First-principles data

[WC] tetragonal zircon BiVO4 (I41/amd), In substituting for V, 1 in 6 (remark: doubtful: it includes the strain energy of another functional's geometry): substitutional energy = 8.26 eV
[DFT (r2SCAN)] MgCd4Zn2Te7 (Imm2), Al substituting for Zn (site 1 of 2), 1 in 4: substitutional energy = 1.21 eV